Simulation summary

nickel arsenide (Ni<sub>2</sub>As) (space group #225), (111) surface, film 6.2 angstroms in thickness by r2SCAN+rVV10 => work function 4.62 eV